Simulation summary

compound & symmetry & functional & hole mass (harmonic mean over directions) [m_e] \\
\hline
rhombohedral lead cadmium sulfide (Pb₃Cd₂S₅) & R3m & EV93 & 1.136 \\